Task: estimate the rev-vdW-DF2 result for CrPI (P-6m2) (lattice parameters set to MoPI values).
Answer: magnetization M 0.67 μB/atom